Calculated properties

Task: estimate the r2SCAN+rVV10 result for rhombohedral SrCN2(01-12) covered by rutile RuO2(100) (remark: this method failed a lab check: work of separation).
Answer: work of separation 0.899 J/m²

Task: estimate the r2SCAN result for the (101) surface of Mo4FeB3 (space group I4/mcm).
Answer: surface energy 3.37 J/m²

Q: What does r2SCAN+rVV10 with HSE06 band edges give for I4/mmm Ba4As2O(001) on I4/mmm Bi2O2Te(101)?
A: The valence offset (film less substrate) is 0.242 eV and the conduction offset (film less substrate) is 1.17 eV.

Task: estimate the r2SCAN+rVV10 result for cubic ZnAl2O4(110) covered by monoclinic ZrTe3(001).
Answer: shortest distance across 3.00 Å and interface dipole -0.711 eV